Simulation summary

With r²SCAN on HSE06 geometries, we obtain for a complex of a carbon-on-silicon antisite and a missing silicon atom in 4H-silicon carbide (P6$_{3}$mc) (4H polytype, charge -3, spin 1/2, on the hexagonal site of Si and the quasi-cubic site of Si, about Cs symmetry, nucleus: C with 4 C at 1.57 to 1.69 Å, part of the defect, 1.57 Å from the atom with the most spin) (remark: in a test radical the isotropic part was over 25% off the all-electron value) a ¹³C isotropic hyperfine parameter a$_{iso}$ of -28.6 MHz and a dipolar ¹³C hyperfine coupling constant T (A∥ = a$_{iso}$ + 2T) of 0.77 MHz.